Computed values

| compound | space group | functional | ratio of absorption cross-section to particle volume for a small sphere suspended in water at wavelengths of 400 to 700 nm [μm²/μm³] | ratio of absorption cross-section to particle volume for a small sphere suspended in water at wavelengths of 700 to 1350 nm [μm²/μm³] |
|---|---|---|---|---|
| Sr2Ir3InSn4 | P-4m2 | r²SCAN | 25 | 7.0 |
| monoclinic La3Ni2Au4 | C2/m | r²SCAN | 21 | 6.2 |
| Ru2Al3 | I4/mmm | r²SCAN | 11 | 9.0 |
| Ta4CoRh | P4/mcc | r²SCAN | 11 | 3.3 |
| monoclinic PtAgAu3 | C2/c | r²SCAN | 22 | 5.2 |
| cubic HfZrNiRh | F-43m | r²SCAN | 19 | 6.0 |
| tetragonal CsCo2As2 | I4/mmm | r²SCAN | 18 | 5.8 |
| orthorhombic Nb3V2Mo3 | Immm | r²SCAN | 11 | 3.5 |
| orthorhombic HfNiGa4 | Cmcm | r²SCAN | 9.5 | 3.5 |
| YRh3P | I4mm | r²SCAN | 14 | 4.2 |
| orthorhombic Y2ScRhGa3Si2 | Amm2 | r²SCAN | 10 | 3.4 |
| tetragonal NiPd2Zn | I4/mmm | r²SCAN | 16 | 5.1 |
| monoclinic Pd4Pt3In | C2/m | r²SCAN | 16 | 3.4 |
| monoclinic Pd4Pt2In | C2/m | r²SCAN | 16 | 3.0 |
| rhombohedral InGeTe | R-3m | r²SCAN+rVV10 | 6.1 | 1.2 |
| orthorhombic Cu2SnS3 | Imm2 | r²SCAN | 8.9 | 4.9 |
| monoclinic Cu3Ag | C2/c | r²SCAN | 31 | 0.83 |
| Co3Ni2 | R-3m | r²SCAN | 13 | 3.4 |
| monoclinic Sr2Ir2Ga2B | C2/m | r²SCAN | 18 | 7.6 |
| Sc3PdGa3Si2 | P-62m | r²SCAN | 11 | 4.4 |
| tetragonal Ca2PtCu4Ge3 | P-4m2 | r²SCAN | 27 | 4.8 |
| orthorhombic TmNiGe | Pnma | r²SCAN | 16 | 7.3 |
| Sr2PdAg2 | C2/m | r²SCAN | 31 | 8.2 |
| TiIrZn2 | P21/m | r²SCAN | 12 | 4.4 |
| K2MgBr6 | C2/m | r²SCAN+rVV10 | 38 | 0.80 |
| CuSc5Se4 | I4/m | r²SCAN | 25 | 9.1 |
| hexagonal CuNiO2 | P6_3/mmc | r²SCAN+U | 18 | 19 |
| orthorhombic MgAg4Ga2 | Fddd | r²SCAN | 11 | 2.9 |
| hexagonal RuAl5 | P-62m | r²SCAN | 6.3 | 2.2 |
| monoclinic AgZnGa | C2/m | r²SCAN | 12 | 2.4 |
| ZrCu4Zn5 | P4/mmm | r²SCAN | 24 | 2.0 |
| hexagonal TbPdAl | - | r²SCAN | 19 | 6.7 |